Simulation summary

SCAN gives TiGeO4 [P21/c] a hole mass (harmonic mean over directions) of 1.665 m_e.
LDA gives CdZn<sub>5</sub>STe<sub>3</sub>Se<sub>2</sub> [Pm] (constrained to the MgZn<sub>5</sub>STe<sub>3</sub>Se<sub>2</sub> lattice) a hole mass (harmonic mean over directions) of 0.213 m_e.
rMS-RPBEl predicts that CSe2 [P42/mnm] has a hole mass (harmonic mean over directions) of 1.671 m_e.
WC gives Cd2HgZnS4 [Cm] a hole mass (harmonic mean over directions) of 0.303 m_e and an energy relative to the Pm order with 62% unlike pairs of -4.479 meV/atom.
r²SCAN+D3(BJ) predicts that C<sub>7</sub>H<sub>5</sub>NS<sub>5</sub> [P-1] (-0.5% [100] uniaxial strain) (remark: doubtful) has a hole mass (harmonic mean over directions) of 1.715 m_e.
SOGGA predicts that Li<sub>3</sub>NbS<sub>2</sub>Se<sub>2</sub> [Cmm2] (remark: doubtful) has a hole mass (harmonic mean over directions) of 1.738 m_e.
rVV10 predicts that C<sub>2</sub>Cl<sub>4</sub>N<sub>3</sub>P [Cmcm] (at p = 0.5 GPa) has a hole mass (harmonic mean over directions) of 1.607 m_e.
PBEsol predicts that BaTiPb<sub>2</sub>O<sub>6</sub> [P4mm] has a hole mass (harmonic mean over directions) of 1.616 m_e.
r²SCAN predicts that BaCdPCl [R3m] has a hole mass (harmonic mean over directions) of 0.369 m_e, a shear modulus (Hill average) of 7.48 GPa, a Young's modulus (Hill average) of 20.12 GPa, an elastic constant C11 of 71.10 GPa and an elastic constant C12 of 21.06 GPa.
r²SCAN gives Rb<sub>2</sub>HgSe<sub>2</sub> [C2/m] a hole mass (harmonic mean over directions) of 1.050 m_e.
r²SCAN+D4 gives RbMg<sub>4</sub>Sb<sub>3</sub> [P4/mmm] a hole mass (harmonic mean over directions) of 0.555 m_e.
PBEsol+D3(BJ) gives N [C2/m] (at p = 1 GPa) (remark: doubtful) a hole mass (harmonic mean over directions) of 3.777 m_e.
rev-vdW-DF2 predicts that Sn2GeS6 [R-3] (at 4 GPa) has a hole mass (harmonic mean over directions) of 0.563 m_e.
r²SCAN+D3(BJ) gives SO<sub>3</sub> [P2<sub>1</sub>/c] ([001], [010] shear strain component = +4.5%) a hole mass (harmonic mean over directions) of 3.562 m_e, a median energy of the optical transitions of 11.61 eV, an energy relative to the unstrained cell of 0.833 meV/atom and a shear stress of 0.475 GPa.
r²SCAN+rVV10 gives C8H2Cl4O4 [C2/m] (at 3 GPa) (remark: doubtful) a hole mass (harmonic mean over directions) of 3.597 m_e.
WC predicts that Li<sub>3</sub>MoO<sub>3</sub>Br<sub>3</sub> [R3] (remark: doubtful) has a hole mass (harmonic mean over directions) of 0.736 m_e.